Computed values

At the r2SCAN+rVV10 level, isopropoxodimethylaluminium adsorbed on a full inhibitor layer of acetic acid (bound by AcOH + OH* → C2H3O2* + H2O; 5.4 per nm²) on a-Al2O3 with a surface OH coverage of 7.2 per nm² (surface cell area 1.11 nm²) (remark: one patch of a glass that a learned potential made; the reference layer relaxed to a lower form; the slab has a lower form) shows a smallest separation between an Al atom of the molecule and an O atom of an inhibitor of 1.90 Å, a z(Al, precursor) − z(top heavy atom, undisturbed layer) of 1.1 Å and a q_Bader of the adsorbed molecule of 0.02 e.

At the r2SCAN+rVV10//rev-vdW-DF2 level, the reaction Rh(cod)(Cp)* → Rh(cod)* + (Cp)* on Rh(211) (cod: 1,5-cyclooctadiene) (remark: this method puts whole depositions too far uphill; the slab's lower magnetic state isn't used) shows a ΔEr (each adsorbed species calculated separately) of -1.64 eV.

According to ωB97M-V//ωB97X-D3(BJ), the gas-phase dissociative ionization e⁻ + AsH2(tBu) → AsH(tBu) + H⁺ + 2 e⁻ (remark: not checked against measurements) has a reaction threshold energy from thermochemistry at 0 K of 16.55 eV.

At the r2SCAN level, polar orthorhombic (Pca21) HfO2 with Be on 3.12% of the cation sites and compensating vacancies on 1.56% of the O sites ((001) film at -2% biaxial strain, one quasi-random Hf31BeO63 cell, single domain, axis 1 the long one and 3 along the polarization as counted from fluorite) (remark: not checked against measurements) shows a C11 of 432 GPa, a C22 of 403 GPa, a C33 of 416 GPa, a C23 of 143 GPa, a C13 of 134 GPa and a C12 of 189 GPa.

At the scalar-relativistic LDA level, a pair of neutral K and Hg atoms in vacuum (lowest-energy state found, with respect to the isolated atoms) (remark: not checked against measurements) shows an energy relative to the separated atoms at R = 0.7 Å of 694.0 eV, an energy relative to the separated atoms at R = 0.8 Å of 415.8 eV, an energy relative to the separated atoms at R = 0.9 Å of 258.0 eV, an energy relative to the separated atoms at R = 1 Å of 165.8 eV, an energy relative to the separated atoms at R = 1.1 Å of 109.4 eV and an energy relative to the separated atoms at R = 1.2 Å of 73.37 eV.

According to RPBE on rescaled r2SCAN geometries, one S atom captured by the Ru monovacancy in RuSi in Pm-3m (remark: not checked against measurements; the small cell strains the interstitial, raising its energy) has a log10 of the vacancy-to-host-atom ratio at which half of the sulfur is trapped at 100 °C of -47.6, a log10 of the vacancy-to-host-atom ratio at which half of the sulfur is trapped at 400 °C of -26.7 and a log10 of the vacancy-to-host-atom ratio at which half of the sulfur is trapped at 800 °C of -17.1.

According to ωB97X-D3(BJ), the transition state of the gas-phase protolysis Al(CH3)2Cl + HI → Al(CH3)2I + HCl (singlet path) has an Al-Cl distance (breaking bond) of 2.29 Å, an Al-Cl Mayer bond order (breaking bond) of 0.70, a H-I distance (breaking bond) of 1.83 Å, a H-I Mayer bond order (breaking bond) of 0.55, a r(Al–I) for the bond being formed of 2.72 Å and a Mayer bond order of the developing aluminum–iodine bond of 0.55.

According to r2SCAN+rVV10, the band of the bend of OH bonded to Si (mixed with the motion of the slab's own bonds; Si-O stretch of OH bonded to Si; 3 modes per cell) on Si0.5Ge0.5(100), with OH on each dimer's Si and H on its Ge, on alternate sides of the row (1.2 nm² surface cell) (remark: one random arrangement of the alloy) has an intensity-weighted ⟨ν̃_harm⟩ of 887 cm⁻¹ and a ν̃_harm with H replaced by ²H of 745 cm⁻¹.

According to HSE06 + Boltzmann transport with a constant mean free path, CaGe in Cmcm (r2SCAN-optimized geometry with lattice parameters c < a < b) (remark: the same calculation in r2SCAN missed its lab check; the mean Hall coefficient's sign depends on the scattering that is assumed; so anisotropic that a polycrystal's value can lie far from the mean) has an ordinary low-field Hall coefficient RH for B ∥ a at 295 K (negative for electrons) of -12.7 ×10⁻¹⁰ m³/C, an ordinary low-field Hall coefficient RH for B ∥ b at 295 K (negative for electrons) of 5.55 ×10⁻¹⁰ m³/C, an ordinary Hall resistivity per unit field ρH/B at 295 K for weak B along c (negative for electron-like conduction) of -3.24 ×10⁻¹⁰ m³/C and an orientation-averaged normal Hall coefficient at 295 K (low field, negative for n-type conduction) of -3.47 ×10⁻¹⁰ m³/C.

At the ωB97X-D3(BJ) level, an intermediate in the gas-phase ligand-exchange reaction In(CH3)3 + Al(CH3)2Cl → In(CH3)2Cl + Al(CH3)3 (singlet, with both the reactant and the product bonds) shows a ΔS(298 K, 1 bar) relative to separated reactants of -194.6 J/(mol K) and a Hirshfeld charge of the first reactant fragment of 0.16 e.

At the PBE0-D3(BJ)/SMD//B3LYP-D4 with 12 explicit outer waters level, [CoCl(H2O)5]⁺ + Cl⁻ ⇌ [CoCl2(H2O)4] + H2O in water (remark: the same calculation in ωB97M-V/SMD missed its lab check; the method's mean absolute error on like measurements is 2.2 log units) shows a log10 of the stability constant at 25 °C of -1.4.

According to transition-state theory on optB88-vdW//r2SCAN+rVV10, dicobalt hexacarbonyl tert-butylacetylene adsorbed on a-SiO2 with a surface OH coverage of 4.1 per nm² (supercell area 1.45 nm², p_gas = 10 Pa) (remark: not checked against measurements; one patch of a glass that a learned potential made; the slab has a lower form) has a log10 of the fractional coverage of physisorbed or chemisorbed intact molecules in equilibrium with the gas at 250 °C, not counting reactions of -3.5.

At the RPBE level, vacancy-assisted diffusion of substitutional O on N sites in δ-TiN (path: the lowest for long-range travel) (remark: a rival form or path lies close; not checked against measurements) shows a migration volume (positive if pressure raises the barrier) of 6.5 Å^3, a biaxial strain sensitivity of the activation energy for migration, (001) plane, tension positive, signed minimum over orientations of -210 meV/%, a dE_m/dε for in-plane biaxial strain, (001) plane (ε > 0 in tension, max. over orientations) of -123 meV/%, a minimum strain derivative of the migration barrier over orientations, uniaxial stress along [100] (tensile strain positive) of -99 meV/% and a max. dE_m/dε over orientations (uniaxial stress ∥ [100], tensile ε > 0) of -28 meV/%.

According to scalar-relativistic CCSD(T), a pair of neutral H and V atoms in vacuum (lowest-energy state found, with respect to the isolated atoms) (remark: not checked against measurements) has an energy relative to the separated atoms at R = 0.6 Å of 37.16 eV, an energy relative to the separated atoms at R = 0.7 Å of 21.82 eV, an energy relative to the separated atoms at R = 0.8 Å of 13.13 eV, an energy relative to the separated atoms at R = 0.9 Å of 7.692 eV, an energy relative to the separated atoms at R = 1 Å of 4.034 eV and an energy relative to the separated atoms at R = 1.1 Å of 1.583 eV.

According to r2SCAN, an In atom (bonded to 5 O; to 6 O without the defect; 1.98 Å from the defect) at an O vacancy (charge 0; the missing O was bonded to 1 In, 1 Ga and 1 Zn; nearest metals Ga at 1.6 Å, Zn at 1.6 Å, In at 2.0 Å, In at 3.5 Å and Ga at 3.6 Å) in non-crystalline In–Ga–Zn oxide with [In]:[Ga]:[Zn] = 2:1:2 (remark: not checked against measurements; a learned potential made the glass; with the core hole its sign may differ) has an initial-state In 1s core-level shift (CLS) from the mean In binding energy in the defect-free film of 0.07 eV and an initial-state indium 1s core-electron binding energy minus that of the same atom without the defect of 0.56 eV.

At the HSE06 level, the N_{O}-V_{O} complex in monoclinic HfO2 (charge 0, spin 1/2, on the O site with 4 Hf at a mean 2.20 Å and the O site with 3 Hf at a mean 2.08 Å, about C1 symmetry, nucleus: Hf with 5 O at 2.05 to 2.25 Å and 1 N at 2.08 Å, 3.44 Å from the atom with the most spin) (remark: hardly checked against measurements for such a metal; the orbital term is left out, and may be large; the isotropic part lacks core polarization) shows a ¹⁷⁷Hf principal hyperfine coupling constant (smallest in magnitude) of 27.5 MHz, an intermediate-magnitude principal value of the ¹⁷⁷Hf hyperfine tensor of 31.8 MHz and a largest-magnitude principal value of the ¹⁷⁷Hf hyperfine tensor of 51.7 MHz.

At the HSE06 level, the Si_{Zr}-O_{i} complex in monoclinic ZrO2 (global-minimum configuration found for each charge state) (remark: not checked against measurements) shows an E_f(strained) − E_f(unstrained) for q = -2 at EF = E_VBM, hydrostatic ΔV/V0 = -1.5% of -49 meV, an E_f(strained) − E_f(unstrained) for q = -2 at EF = E_VBM, hydrostatic ΔV/V0 = +1.5% of 73 meV, a formation energy at -2% (001) biaxial strain relative to the unstrained crystal, charge state -2, Fermi level at the valence band maximum of 54 meV, a formation energy at +2% (001) biaxial strain relative to the unstrained crystal, charge state -2, Fermi level at the valence band maximum of -18 meV, a ΔE^f (q = -2, EF = Ev, σ ∥ [100], ε = -1%) of 10 meV and a ΔE^f (q = -2, EF = Ev, σ ∥ [100], ε = +1%) of -12 meV.

According to r2SCAN, an O atom (bonded to 1 In, 1 Ga and 2 Zn; 3.53 Å from the defect) at interstitial H (charge -1; as a hydroxyl; nearest metals Zn at 2.5 Å, Zn at 2.6 Å, In at 2.6 Å, In at 2.8 Å and Ga at 2.8 Å) in non-crystalline In–Ga–Zn oxide with [In]:[Ga]:[Zn] = 2:1:1 (remark: not checked against measurements; a learned potential made the glass; metals trap two of the electrons, and in HSE06 such forms are almost never as stable as charge +1; includes a lasting rearrangement of the glass; without the cell's charged background, about 0.2 eV higher per unit of positive charge; with the core hole its sign may differ) has an initial-state O 1s core-level shift (CLS) from the mean O binding energy in the defect-free film of 0.14 eV and an initial-state oxygen 1s core-electron binding energy minus that of the same atom without the defect of -0.08 eV.

According to HSE06 ΔSCF on r2SCAN+rVV10 geometries, a surface O atom (bonded to 2 Zn, and to Al of the adsorbate; 0.2 Å above the adsorbate-free surface's top heavy atom) beside the adsorbed product of the step O-H* + AlCl3 → O-AlCl2* + HCl on hydroxylated wurtzite ZnO(0001), with 5.6 bridging OH per nm² (coverage 0.92 per nm²) (remark: its lab check passed, but had no case like this; the slab has an unscreened polarization field; the slab's own field lowers the top's lines by roughly 0.2 eV against the substrate's; the product may have lower forms) has an O 1s BE (vs. E_vac of the adsorbate-free surface, one-point calibration to experiment) of 532.64 eV and an O 1s chemical shift referenced to the substrate's own O 1s line of -0.48 eV.

According to PBE0-D3(BJ)//ωB97X-D3(BJ), the gas-phase dissociative electron attachment e⁻ + Hdmap → CH2NMe2⁻ + CH3CHOH (parent molecule: 1-dimethylamino-2-propanol) (remark: not checked against measurements) has a reaction threshold energy from thermochemistry at 0 K of 3.63 eV.

According to r2SCAN on r2SCAN+rVV10 geometries, an O atom (in ClMoO2; bonded to Mo; accepting an H bond from S; one of 2 alike) of the adsorbed product of the step S-H* + MoO2Cl2 → S-MoO2Cl* + HCl on zinc-blende ZnS(110), with one H2S for each top Zn, a third of them split into SH and H (adsorbed at an areal density of 0.82/nm²) (remark: the surface is metastable, as it has a lower form; the product may have lower forms) has a net Bader charge of the oxygen atom in the ground state of -0.87 e and a range of initial-state O 1s core-level shifts among like atoms (max − min) of 0.06 eV.

At the transition-state theory on r2SCAN+rVV10 level, (cyclopentadienyl)tris(dimethylamido)hafnium adsorbed on a full inhibitor layer of benzenethiol (bound by PhSH → C6H5* + S* + ½ H2; 1.9 per nm²), less one molecule per cell, on bare Ru(0001) slab (surface cell area 1.57 nm²) (remark: not checked against measurements; with estimated vibrations) shows an Ea(molecular desorption, 250 °C) in the Arrhenius rate law of 2.28 eV, a log10 of the frequency factor for molecular desorption in s⁻¹ at 250 °C of 23.9, a base-10 logarithm of the rate constant for desorption of the intact molecule in s⁻¹ at 150 °C of -3.3, a base-10 logarithm of the rate constant for desorption of the intact molecule in s⁻¹ at 250 °C of 1.9 and a base-10 logarithm of the rate constant for desorption of the intact molecule in s⁻¹ at 350 °C of 5.4.

According to r2SCAN, the 13 O atoms (those within 4 Å of the defect) at an O vacancy (charge +2; the missing O was bonded to 3 In and 1 Ga; nearest metals In at 2.1 Å, Ga at 2.1 Å, In at 2.4 Å, In at 2.7 Å and Ga at 3.1 Å) in amorphous In-Ga oxide (In:Ga = 2:1) (remark: not checked against measurements; a learned potential made the glass; without the cell's charged background, about 0.2 eV higher per unit of positive charge) has an average initial-state O 1s core-level binding energy shift relative to the same atoms in the defect-free structure of 0.33 eV.

According to transition-state theory on RPBE//r2SCAN+rVV10, the reaction C2H2(g) → C2H2* (addition to dangling bonds; one C atom bonds to each site) at an atom of a step's edge and a top atom bonded to it (bare Si and bare C) on otherwise H-covered 4H-SiC(000-1) with bilayer steps (2.62 nm² cell) (remark: r2SCAN+rVV10 missed its lab check on barriers) has a common logarithm of the barrier-crossing frequency per free site, in s⁻¹, from the gas at 1 Torr and 1100 °C of 1.0, a common logarithm of the barrier-crossing frequency per free site, in s⁻¹, from the gas at 1 Torr and 1350 °C of 1.4 and a common logarithm of the barrier-crossing frequency per free site, in s⁻¹, from the gas at 1 Torr and 1600 °C of 1.6.

According to detailed balance with unit sticking on r2SCAN+rVV10//rev-vdW-DF2, Al(CH3)Cl2 adsorbed on the Mo(111) surface (remark: the same calculation in rev-vdW-DF2 missed its lab check on binding energies) has a common logarithm of the desorption rate coefficient k_des in s⁻¹ at 200 °C of -24.3, a common logarithm of the desorption rate coefficient k_des in s⁻¹ at 300 °C of -17.0 and a common logarithm of the desorption rate coefficient k_des in s⁻¹ at 400 °C of -11.9.

At the B3LYP-D4/C-PCM level, the second transition state in the aqueous cleavage of the Si-O bond of Si(OH)F2-OSiH3 (a cluster model of SiO2) by NH2O⁻ (3 further explicit waters, etchant at 1 mol/L, associative path; at this point: Si-O forms) shows an internuclear distance of the scissile Si–O bond to the leaving group of 1.695 Å, a magnitude of the imaginary wavenumber of 102 cm⁻¹, a bond-forming Si–O distance of 2.489 Å and an angle between the forming bond and the leaving-group bond of 178 °.

According to RPBE on rescaled r2SCAN geometries, a free-standing wire, 0.61 nm across and running along [100], of Cu in Fm-3m (9 atoms per period) (remark: this method missed its lab check on elements' work functions) has a WF of 4.09 eV.

At the r2SCAN+rVV10 level, the reaction Si-CH3 + H2O → Si-OH + CH4 of one molecule with one Si-CH3 bond in porous organosilicate glass (SiCOH) with two methyl groups to three Si (modelled as Si27C18O45H54) (at one 1.84 Å bond picked for a low product, with the attacked Si bonded to 3 O and 1 C, and the leaving C to 3 H and 1 Si at angles of 110°, 111° and 111° to the bond, before the molecule comes) (remark: the glass is a bond-switching model) shows an attacked-Si Bader charge of 3.15 e and a net atomic charge of the leaving C from Bader analysis of -0.74 e.

According to HSE06, Ca-substituted wurtzite AlN, 12.5% on cation sites, with 4.17% of N sites vacant to compensate (zero stress, one Al42Ca6N46 special quasirandom structure (SQS)) has a piezoelectrically stiffened longitudinal sound velocity along the c axis of 9.84 km s⁻¹.

At the a collision-limit estimate on ωB97M-V//PBE0-D3(BJ) with Lindemann falloff level, the gas-phase reaction cyclo[C(CH3)(SiH3)CHCHCHCH] → MeCp + SiH3 (remark: not checked against measurements) shows a log10 of the upper-bound rate coefficient in s⁻¹ (300 °C, 100 Pa N2 buffer gas) of -6.1.

At the ωB97M-V//ωB97X-D3(BJ) level, gaseous BiCl⁻ (anion of: bismuth monochloride) shows a multiplicity of the electronic ground state of 2.

At the LAK on r2SCAN geometries level, an O atom (neighbours Ga at 1.80 Å (which has 3 O), Zn at 1.93 Å (4 O), Zn at 1.95 Å (4 O); 2.88 Å from the defect) at an O vacancy holding two H (charge 0; as two H on metals; the missing O was bonded to 2 Ga and 1 Zn; nearest metals Ga at 1.7 Å, Ga at 1.9 Å, Zn at 3.4 Å, In at 3.9 Å and Ga at 4.1 Å) in low-density amorphous InGaZnO4 (5.24 g/cm³) (remark: such values missed their lab check; a learned potential made the glass) shows a ¹⁷O NMR quadrupolar coupling parameter C_Q of -4.64 MHz and an electric-field-gradient (EFG) asymmetry η of 0.81.